DFT results

Task: estimate the LAK on r2SCAN geometries result for an O atom (bonded to 1 In, 1 Ga and 2 Zn; 2.82 Å from the defect) at an O vacancy holding one H (charge -1; as H on metal; the missing O was bonded to 2 In and 1 Ga; nearest metals Ga at 2.0 Å, In at 2.4 Å, In at 2.4 Å, Zn at 3.1 Å and Ga at 3.1 Å) in a-In–Ga–Zn–O with cation ratio In:Ga:Zn = 2:1:3 (remark: such values missed their lab check; a learned potential made the glass; it may ionize in a larger cell; metals trap two of the electrons, and in HSE06 such forms are almost never as stable as charge +1; includes a lasting rearrangement of the glass).
Answer: quadrupole coupling C_Q of ¹⁷O -2.27 MHz

Task: estimate the DFT (r2SCAN) result for an O atom (bonded to 2 Ga and 1 Zn; to 3 Ga and 1 Zn without the defect; 2.73 Å from the defect) at interstitial H (charge -1; as H on metal; nearest metals Ga at 1.6 Å, Ga at 1.6 Å, Ga at 2.9 Å, Ga at 3.0 Å and Ga at 3.3 Å) in a-GaZnO (Ga:Zn = 5:1) (remark: such values missed their lab check; a learned potential made the glass; usually not the lowest form at this charge).
Answer: quadrupole coupling C_Q of ¹⁷O 3.54 MHz and field-gradient asymmetry η 0.79